Calculated properties

We ran rev-vdW-DF2 on an ordered monolayer of the carboxylic acid C11H5F17O2 (R-COOH → RCOO* + ½ H2, R = 1H,1H,2H,2H-perfluorodecyl) on bare Al(111) (remark: this kind of calculation missed its lab check) and found that its grafting density σ with minimum energy per molecule (σ = 2.42, 2.9 or 3.63) is 2.90 molecules/nm².
We ran rev-vdW-DF2 on an ordered monolayer of the thiol C6H6S (R-SH → RS* + ½ H2, R = phenyl) on bare RuAl(110) (remark: this kind of calculation missed its lab check; r2SCAN+rVV10's magnetism here may be an artefact; at one density or more, a ring has leant over, and binds through its carbons) and found that its optimal packing density in terms of energy per molecule, comparing 3.19 and 3.99 is 3.19 molecules/nm².
When an ordered monolayer of the phosphonic acid C11H25O4P (R-PO(OH)2 → RPO3H* + H*, R = 11-hydroxyundecyl, H* on a surface anion) on clean monoclinic ZrO2(-111) is calculated with r2SCAN+rVV10 on rev-vdW-DF2 geometries (remark: this kind of calculation missed its lab check; at one density or more, a proton has passed between the heads, so the equation gives their average form; at one density or more, protons moved, so the layer isn't quite the equation's product), the optimal packing density in terms of energy per molecule, comparing 2.25 and 4.51 is 2.25 molecules/nm².
When an ordered monolayer of the carboxylic acid C3H6O2 (R-COOH → RCOO* + H*, R = ethyl, H* on a surface anion) on pristine (110) surface of rutile SnO2 is calculated with optB88-vdW on rev-vdW-DF2 geometries (remark: this kind of calculation missed its lab check; sensitive to the slab's thickness; at one density or more, not every molecule is bonded to the surface; at one density or more, protons moved, so the layer isn't quite the equation's product), the grafting density σ with minimum energy per molecule (σ = 2.33, 3.11 or 4.66) is 2.33 molecules/nm².
When an ordered monolayer of the phosphonic acid C12H27O3P (R-PO(OH)2 → RPO3H* + ½ H2, R = dodecyl) on bare Pt(111) is calculated with BEEF-vdW on rev-vdW-DF2 geometries (remark: this kind of calculation missed its lab check; at one density or more, includes a rearrangement of the surface), the grafting density σ with minimum energy per molecule (σ = 3.75, 4.28 or 5) is 3.75 molecules/nm².
We ran optB88-vdW on rev-vdW-DF2 geometries on an ordered monolayer of the phosphonic acid C11H26NO3P (R-PO(OH)2 → RPO3H* + ½ H2, R = 11-aminoundecyl) on (0001) face of bare cobalt (remark: this kind of calculation missed its lab check) and found that its grafting density σ with minimum energy per molecule (σ = 3.17, 3.81 or 4.76) is 4.76 molecules/nm².
We ran BEEF-vdW on rev-vdW-DF2 geometries on an ordered monolayer of the thiol C11H22S (R-SH → RS* + ½ H2, R = undec-10-enyl) on bare Au(111) (remark: this kind of calculation missed its lab check; without the metal adatoms that real thiolates bind; without the herringbone reconstruction) and found that its grafting density σ with minimum energy per molecule (σ = 3.92, 4.58 or 5.49) is 4.58 molecules/nm².
We ran optB88-vdW on rev-vdW-DF2 geometries on an ordered monolayer of the thiol C11H22S (R-SH → RS* + ½ H2, R = undec-10-enyl) on (100) face of bare copper (remark: this kind of calculation missed its lab check; without the metal adatoms that real thiolates bind) and found that its grafting density σ with minimum energy per molecule (σ = 3.94, 4.51 or 5.26) is 3.94 molecules/nm².
When an ordered monolayer of the carboxylic acid C13H10O2 (R-COOH → RCOO* + H*, R = biphenyl-4-yl, H* on a surface anion) on bare rutile TiO2(110) is calculated with optB88-vdW on rev-vdW-DF2 geometries (remark: this kind of calculation missed its lab check; sensitive to the slab's thickness; at one density or more, not every molecule is bonded to the surface; at one density or more, protons moved, so the layer isn't quite the equation's product), the grafting density σ with minimum energy per molecule (σ = 2.61, 3.49 or 5.23) is 2.61 molecules/nm².
When an ordered monolayer of the carboxylic acid C5H10O2 (R-COOH → RCOO* + ½ H2, R = butyl) on bare WC(0001), ending in W is calculated with optB88-vdW on rev-vdW-DF2 geometries (remark: this kind of calculation missed its lab check; at one density or more, a carboxylate has bent over, and binds through its carbon too), the grafting density σ with minimum energy per molecule (σ = 3.9, 4.55 or 5.47) is 5.47 molecules/nm².
When an ordered monolayer of the amine C6H7N (R-NH2 → RNH2*, R = phenyl) on unpassivated (10-10) face of wurtzite ZnO is calculated with rev-vdW-DF2 (remark: this kind of calculation missed its lab check), the grafting density σ with minimum energy per molecule (σ = 2.39, 2.98 or 3.98) is 2.39 molecules/nm².
When an ordered monolayer of the phosphonic acid C4H11O3P (R-PO(OH)2 → RPO3H* + ½ H2, R = butyl) on bare Ru(10-10) is calculated with r2SCAN+rVV10 on rev-vdW-DF2 geometries (remark: this kind of calculation missed its lab check), the optimal packing density in terms of energy per molecule, comparing 3.49 and 4.36 is 4.36 molecules/nm².
We ran optB88-vdW on rev-vdW-DF2 geometries on an ordered monolayer of the thiol C6H6S (R-SH → RS* + ½ H2, R = phenyl) on (111) face of bare rhodium (remark: this kind of calculation missed its lab check; at one density or more, a ring has leant over, and binds through its carbons) and found that its grafting density σ with minimum energy per molecule (σ = 3.22, 4.02 or 4.6) is 3.22 molecules/nm².
When an ordered monolayer of the thiol C8H18S (R-SH → RS* + H*, R = octyl, H* on a surface anion) on bare tetragonal SrTiO3(001), TiO2-ended is calculated with rev-vdW-DF2 (remark: this kind of calculation missed its lab check; at one density or more, protons moved, so the layer isn't quite the equation's product), the optimal packing density in terms of energy per molecule, comparing 3.3 and 4.95 is 4.95 molecules/nm².